Simulation summary

crystal	symmetry	theory	remark	energy of mixing ΔE_mix (reference states: Ba2TiSnO6 and Sr2TiSnO6, both in space group Fm-3m) [meV/atom]
cubic BaSrTiSnO6	F-43m, No. 216	HSE03	doubtful: it includes the strain energy of another functional's geometry	4.994